First-principles data

crystal & symmetry & case & method & remark & result \\
\hline
Zn3SeTe2 & P63mc & - & WC & doubtful: it includes the strain energy of another functional's geometry & formation energy -0.47 eV per atom \\
BaPbSn₂O₆ & P4/mmm, No. 123 & - & MACE-MPA-0 (machine-learned potential) & - & bulk modulus 137 GPa \\
TiTaO₄ & Cmmm, No. 65 & under biaxial strain of +1% in the (100) plane, other dimensions fixed & DFT-PBEsol & - & calculated band gap 0.00 eV \\
InGa₅PAs₅ & Cm, No. 8 & (010) biaxial strain, ε = +1.5% & MACE-MPA-0+D3(BJ) (machine-learned potential) & - & energy relative to the unstrained cell 4.314 meV/atom; mean in-plane stress, positive in tension 1.956 GPa \\